PBEsol run on VPd6Sb (P4/mmm), neutral antimony antisite on the vanadium site (Sb_V), supercell size: 32 atoms, reference: pure elements finished: E_form = -0.3 eV
r2SCAN+D3(BJ) run on TiTaMo2 (P4mm), neutral molybdenum antisite on the titanium site (Mo_Ti), supercell size: 32 atoms, reference: pure elements (remark: doubtful: it includes the strain energy of another functional's geometry) finished: E_form = -0.4 eV
r2SCAN run on BaCeN2 (P63/mmc), neutral vacant cerium site (Va_Ce), supercell size: 32 atoms, reference: pure elements (remark: doubtful: it includes the strain energy of another functional's geometry) finished: E_form = 10.2 eV
r2SCAN run on Ti3GeN (Cmcm), neutral vacant titanium site (Va_Ti) (14-fold site), supercell size: 30 atoms, reference: pure elements finished: E_form = 3.2 eV
GAM run on In5P2AsSb2 (Cm), neutral H interstitial, 30-atom cell, from the pure elements finished: E_form = 0.9 eV
r2SCAN+SOC run on Ba3Pt7Pd2 (C2/m), neutral vacant platinum site (Va_Pt) (7-fold site), supercell size: 36 atoms, reference: pure elements (remark: doubtful: it includes the strain energy of another functional's geometry) finished: E_form = 1.6 eV
LDA run on GeSi3 (Pm), neutral vacant silicon site (Va_Si) (site 10 of 12), in the germanium-rich limit, using a cell of 32 atoms (remark: doubtful: it includes the strain energy of another functional's geometry) finished: E_form = 2.9 eV
PBEsol run on YHf5N6 (C2/m), neutral vacant nitrogen site (Va_N) (site 2 of 2), supercell size: 36 atoms, reference: pure elements (remark: doubtful) finished: E_form = 3.5 eV
r2SCAN run on Co8Ge (I4/mmm), neutral C interstitial, 27-atom cell, Ge-rich finished: E_form = 1.3 eV
rMS-RPBEl run on Hf2TaSe6, neutral vacant hafnium site (Va_Hf) in a sheet, supercell size: 27 atoms, reference: pure elements (remark: doubtful: it includes the strain energy of another functional's geometry) finished: E_form = 5.2 eV
PBEsol run on SrPd2Ga (P63/mmc), neutral Sr vacancy, 32-atom cell, from the pure elements (remark: doubtful) finished: E_form = 3.4 eV
r2SCAN run on Nb3As2P (Imm2), neutral vacant niobium site (Va_Nb) (site 2 of 4), supercell size: 36 atoms, reference: pure elements finished: E_form = 4.4 eV
r2SCAN+D3(BJ) run on CsYIn2Br6 (R3), neutral vacant indium site (Va_In) (site 2 of 2), supercell size: 30 atoms, reference: pure elements finished: E_form = 0.4 eV
PBEsol run on CrB2 (P63/mmc), neutral vacant boron site (Va_B) (site 3 of 3), in the boron-rich limit, using a cell of 48 atoms finished: E_form = 3.1 eV
optB88-vdW run on Ti2Pt3S5Se5 (P3m1), neutral S-on-Ti antisite (next to 6 S), 45-atom cell, from the pure elements (remark: doubtful: it includes the strain energy of another functional's geometry) finished: E_form = 5.3 eV
HSE06 run on TiNb2TaC4 (P4/mmm), neutral vacant carbon site (Va_C) (next to 2 Nb, 2 Ta and 2 Ti), supercell size: 32 atoms, reference: pure elements (remark: doubtful: it includes the strain energy of another functional's geometry) finished: E_form = 0.3 eV
PBEsol run on HfTiZnGa (I-4m2), neutral Hf vacancy, 32-atom cell, from the pure elements finished: E_form = 1.8 eV
TPSS run on AlBN2 (R3m), neutral boron antisite on the aluminum site (B_Al), supercell size: 64 atoms, reference: pure elements (remark: doubtful: it includes the strain energy of another functional's geometry) finished: E_form = 0.0 eV
MACE-MPA-0 (machine-learned potential) run on Hf2TaNbO8 (Cmm2), neutral O vacancy (site 3 of 4), 24-atom cell, from the pure elements finished: E_form = 6.6 eV
PBEsol run on TiS2 (I4/m), neutral S-on-Ti antisite, 36-atom cell, Ti-rich finished: E_form = 7.2 eV
PET-OMAD-S (machine-learned potential) run on La3Sb2S (P-3m1), neutral vacant sulfur site (Va_S), supercell size: 24 atoms, reference: pure elements finished: E_form = 4.0 eV
PBEsol run on Ti2Nb2CN3 (P4/mmm), neutral carbon antisite on the nitrogen site (C_N) (next to 2 Nb and 4 Ti), supercell size: 32 atoms, reference: pure elements finished: E_form = 1.4 eV
HSE06 run on Co6BGe2 (P-62m), neutral boron antisite on the germanium site (B_Ge), supercell size: 27 atoms, reference: pure elements (remark: doubtful: it includes the strain energy of another functional's geometry) finished: E_form = -0.5 eV
PBEsol run on Nb3Mn5Co3Al (P3m1), neutral Nb vacancy (next to 3 Al, 6 Co, 6 Mn and 1 Nb), 36-atom cell, from the pure elements (remark: doubtful: the cells may be in different spin or electronic states, so their differences needn't come from the stated change) finished: E_form = 3.7 eV